Simulation summary

We ran HSE06@PBE on a (11-20) slab of InGaPAs (ca. 8 Å thick, in the ordered crystal's own setting, outermost As sites occupied by N) and found that its ionization potential is 5.66 eV.